First-principles data

Task: estimate the r2SCAN meta-GGA result for Na2Hg2Te3 (R-3m) (temperature: 300, doping: 20).
Answer: calculated CBM − VBM energy difference with spin-orbit interaction (negative for overlap) 0.01 eV